Computed values

formula  symmetry  system  functional  remark  result
splitting of a free CH₂FCF₂ molecule into neutral CH₂FCF and F fragments  -  parent molecule: 1,1,2-trifluoroethyl radical  PBE0-D3(BJ)//ωB97X-D3(BJ)  not checked against measurements  bond dissociation energy at 0 K 4.79 eV
the gas-phase dissociative ionization e⁻ + Si2H5Cl → SiH2Cl⁺ + SiH3 + 2 e⁻  -  parent molecule: chlorodisilane  PBE0-D3(BJ)//ωB97X-D3(BJ)  not checked against measurements  thermochemical threshold at 0 K 11.12 eV
the aqueous cleavage of the Al-O bond of AlF2(H2O)-OAl(OH)2(H2O) (a cluster model of Al2O3) by HCl  -  3 further explicit waters, etchant at 1 mol/L, its parts already together, a path on which the metal first binds the new group  ωB97M-V/SMD//B3LYP-D4  this method missed its lab check; the change with temperature is unreliable; the metal has fewer neighbors than in many solids, so may react far more easily than its film; the metal may hold too few waters; ωB97M-V's barriers on metals are below measured ones; forms with a further bridge, which can be much lower, were left out  ΔG‡ at 80 °C (maximum rise in G from the reactants or any prior minimum) 45.4 kJ mol⁻¹; per-bond log10 TST rate (rate in s⁻¹) for 1 M preassociated etchant at T = 80 °C 6.1
ZrO₂:Ge (antipolar Pbca, 12.5% of cation sites, adjacent cation planes ⊥ polar-phase b filled sequentially)  -  variable-cell relaxation to zero stress, Zr₂₈Ge₄O₆₄ supercell  r2SCAN+rVV10  -  effective coordination number of germanium 5.0; average first-shell bond length of Ge 1.885 Å; effective coordination number of zirconium 6.7; average first-shell bond length of Zr 2.144 Å; effective coordination number of oxygen 3.2; average first-shell bond length of O 2.098 Å
InGaZnO₄  #10  Ir dopant on a Ga site (IrGa), ordered cations, spin moment of 1 μB in the +1 charge state and 2 μB in the 0 charge state  r²SCAN  this method missed its lab check  charge-state transition level (0/+) referenced to the VBM 1.40 eV; charge-state transition level (0/+) under the CBM 0.39 eV
Sn(NMe2)4 adsorbed on amorphous SiO2 with 4.1 Si-CH3 per nm²  -  molecular adsorption, coverage 0.69 nm⁻²  rev-vdW-DF2//r2SCAN+rVV10  not checked against measurements; one small patch, and a learned potential made the glass  adsorption energy E_ads (negative = exothermic) -0.73 eV
H/Si(110) surface, H-covered everywhere but the reaction site  -  reaction SiH2Cl* → SiH* + HCl(g) (elimination from an adsorbed fragment; the group's Cl leaves with one of its own H atoms) at two bonded surface atoms (Ge-SiH2Cl and Ge-H), slab model with a 1.25 nm² lateral cell  r2SCAN+rVV10  -  zero-point energy correction to the activation energy -0.13 eV; zero-point correction to ΔE_rxn, to the separated products -0.11 eV
Al  Fm-3m  under a constant hydrostatic pressure of 4 GPa, in tension along [111], other stresses relaxed, stress and strain counted from the hydrostatic state  r²SCAN  past the first instability in r2SCAN  lateral strain in the [1-10] direction at 17.5% elongation -2.8 %; lateral strain in the [1-10] direction at 20% elongation -3.0 %; lateral strain in the [1-10] direction at 22.5% elongation -3.2 %; lateral strain in the [1-10] direction at 25% elongation -3.4 %; lateral strain in the [1-10] direction at 27.5% elongation -3.5 %; lateral strain in the [1-10] direction at 30% elongation -3.7 %
OH-covered monoclinic HfO₂(-111) (2.3 terminal OH nm⁻², 2.3 bridging OH nm⁻², 2.3 H₂O nm⁻²)  -  band of the O-H stretch of hydrogen-bonded OH bonded to two Hf (3 modes per cell), computational cell 1.3 nm² in area  rev-vdW-DF2  not checked against measurements  surface-normal component of the infrared intensity per cell 43 km/mol
α-Al₂O₃  -  C-C pair (CAl–CAl), charge +2, atom: C with 3 O at 1.27 to 1.32 Å, part of the defect  PBEsol ΔSCF on r2SCAN geometries  such values missed their lab check; less sure, as charge may have moved towards the hole  C 1s core-level shift with respect to C_Al in the +1 charge state 0.12 eV
RuO₄···Si(NH₂)(OSiH₃)₃ precursor complex en route to RuO₃(OSi(OSiH₃)₃)(NH₂) in the gas phase  -  singlet; second reactant: a molecular model of an amino group on oxide; surface modeled: silicon oxynitride  PW6B95-D3(BJ)//ωB97X-D3(BJ)  not checked against measurements  ΔH(298 K) relative to separated reactants -24.6 kJ mol⁻¹
Al₀.₂₅Ga₀.₇₅N/GaN(0001) with the Al₀.₂₅Ga₀.₇₅N coherently strained to the substrate  -  Ga atom (bonded to 4 N at 1.94 to 1.96 Å; 3.4 Å from the defect's centre; 1.6 Å into the Al0.25Ga0.75N from the interface at the Ga face (0001) of GaN) at interstitial H (charge +1; 2.7 Å into the Al0.25Ga0.75N from the interface at the Ga face (0001) of GaN) in a stack  HSE  one small model of the interface; the alloy is an ordered stand-in  IAO atomic charge of gallium in the electronic ground state 0.86 e